First-principles data

## TiPtO4 (Cmmm)
rev-vdW-DF2 results
reflectance at 589 nm: 34.30 %
real part of the complex refractive index at 589 nm: 3.690
imaginary part of the refractive index at 589 nm: 0.687
real part of the complex refractive index at 193 nm: 2.286
imaginary part of the refractive index at 193 nm: 1.914
lowest zone-centre optic mode frequency (negative when imaginary): 48.74 cm^-1

## C6Cl2As2S4 (P21/c)
r2SCAN+D3(BJ)-ATM results
mean density of states in a window of roughly ±0.4 eV centred on EF: 0.086 states/eV per atom